Task: estimate the r2SCAN result for a neutral missing Sn atom in rhombohedral Au$_{3}$InSnBi (space group R3, no. 146) (24-atom cell, from the pure elements) (remark: doubtful: it includes the strain energy of another functional's geometry).
Answer: ΔE$_{f}$ 0.55 eV

Task: estimate the PBEsol result for a neutral In-on-Sn antisite in tetragonal ordered In$_{4.5}$Ga$_{0.5}$Sn (space group P4/mmm, no. 123) (24-atom cell, from the pure elements).
Answer: ΔE$_{f}$ 0.04 eV

Task: estimate the r2SCAN result for a neutral Ag-on-Au antisite (site 7 of 7) in orthorhombic Au$_{13}$Ag$_{3}$ (space group Amm2, no. 38) (32-atom cell, Au-rich).
Answer: ΔE$_{f}$ 0.10 eV

Q: What does r2SCAN give for a neutral Zr vacancy in ZrBi (space group P213) (32-atom cell, Zr-rich)?
A: The ΔE$_{f}$ is 1.95 eV.

Q: What does rev-vdW-DF2 give for a neutral In interstitial in Ag9In2Bi (space group P4/mmm) (24-atom cell, from the pure elements) (remark: doubtful: it includes the strain energy of another functional's geometry)?
A: The ΔE$_{f}$ is 2.34 eV.

Task: estimate the PET-OMat-S (machine-learned potential) result for a neutral Pd vacancy (14-fold site) in Pd3Au2In2 (space group R-3m) (28-atom cell, from the pure elements).
Answer: ΔE$_{f}$ 1.00 eV

Q: What does r2SCAN give for a neutral missing Si atom (6-fold site) in orthorhombic MgScPt$_{4}$Si$_{2}$ (space group Amm2, no. 38) (24-atom cell, from the pure elements)?
A: The ΔE$_{f}$ is 2.32 eV.

Q: What does r2SCAN give for a neutral missing Zn atom (site 6 of 7) in rhombohedral Zn$_{7}$S$_{5}$SeTe (space group R3m, no. 160) (42-atom cell, from the pure elements)?
A: The ΔE$_{f}$ is 3.88 eV.

Task: estimate the PET-MAD-S 1.6 (machine-learned potential) result for a neutral Al-on-Mg antisite in CaMgAl4 (space group F-43m) (48-atom cell, from the pure elements).
Answer: ΔE$_{f}$ 0.62 eV

Task: estimate the r²SCAN+rVV10 result for a neutral missing Cu atom in Heusler Ni$_{2}$CuSb (32-atom cell, from the pure elements).
Answer: ΔE$_{f}$ 0.26 eV

Q: What does LDA give for a neutral Ni-on-Al antisite in rhombohedral NiAl$_{6}$ (space group R$\bar{3}$, no. 148) (63-atom cell, Ni-rich) (remark: doubtful: it includes the strain energy of another functional's geometry)?
A: The ΔE$_{f}$ is -1.07 eV.

Q: What does r²SCAN+rVV10 give for a neutral missing C atom in trigonal Ti$_{6}$CN (space group P$\bar{3}$1c, no. 163) (48-atom cell, from the pure elements)?
A: The ΔE$_{f}$ is 2.18 eV.

Task: estimate the r2SCAN result for a neutral Cu vacancy in KCuS (space group P63/mmc) (24-atom cell, from the pure elements).
Answer: ΔE$_{f}$ 0.09 eV

Task: estimate the LDA result for a neutral Ni vacancy (site 2 of 2) in Ni6InSn (space group P-6m2) (24-atom cell, from the pure elements) (remark: doubtful: it includes the strain energy of another functional's geometry).
Answer: ΔE$_{f}$ 1.24 eV

Task: estimate the HSE06 result for a neutral missing P atom in orthorhombic GaAl$_{3}$N$_{3}$P (space group Amm2, no. 38) (64-atom cell, from the pure elements) (remark: doubtful: it includes the strain energy of another functional's geometry).
Answer: ΔE$_{f}$ 0.22 eV

Task: estimate the HSE06 result for a neutral missing Si atom in tetragonal Sr$_{2}$RuRhSi$_{2}$ (space group P$\bar{4}$m2, no. 115) (24-atom cell, from the pure elements) (remark: doubtful: it includes the strain energy of another functional's geometry).
Answer: ΔE$_{f}$ 3.43 eV

Q: What does SCAN+rVV10 give for a neutral Se-on-Te antisite in rhombohedral KAcSeTe (space group R3m, no. 160) (28-atom cell, from the pure elements) (remark: doubtful: it includes the strain energy of another functional's geometry)?
A: The ΔE$_{f}$ is -0.68 eV.

Task: estimate the HSE06+D3(BJ) result for a neutral missing vanadium atom (next to 6 S) in trigonal W$_{2}$V$_{2}$S$_{5}$Se$_{3}$ (space group P3m1, no. 156) (36-atom cell, from the pure elements) (remark: doubtful: it includes the strain energy of another functional's geometry).
Answer: ΔE$_{f}$ 6.49 eV

Q: What does BEEF-vdW give for a neutral Cu-on-In antisite in monoclinic ScCu$_{9}$In$_{2}$ (space group C2/m, no. 12) (36-atom cell, from the pure elements) (remark: doubtful: it includes the strain energy of another functional's geometry)?
A: The ΔE$_{f}$ is 0.05 eV.

Task: estimate the PET-OMat-S (machine-learned potential) result for the neutral Pd self-interstitial in trigonal LaPdCd (space group P31m, no. 157) (27-atom cell, from the pure elements).
Answer: ΔE$_{f}$ 0.72 eV

Q: What does LDA give for a neutral H interstitial in tetragonal Au$_{4}$Al (space group I4/m, no. 87) (25-atom cell, Au-rich) (remark: doubtful: it includes the strain energy of another functional's geometry)?
A: The ΔE$_{f}$ is 0.49 eV.

Q: What does LDA give for a neutral O vacancy (site 2 of 8) in Cd4Sn5GeO16 (space group P-1) (52-atom cell, from the pure elements) (remark: doubtful: it includes the strain energy of another functional's geometry)?
A: The ΔE$_{f}$ is 3.83 eV.

Q: What does r2SCAN give for a neutral missing Mg atom (site 1 of 3) in monoclinic Mg$_{3}$Cd$_{2}$Zn$_{2}$O$_{7}$ (space group Cm, no. 8) (42-atom cell, from the pure elements)?
A: The ΔE$_{f}$ is 8.96 eV.

Task: estimate the PET-MAD-S 1.6 (machine-learned potential) result for a neutral missing As atom in hexagonal Y$_{10}$Sn$_{3}$As$_{3}$ (space group P$\bar{6}$2m, no. 189) (32-atom cell, from the pure elements).
Answer: ΔE$_{f}$ 4.26 eV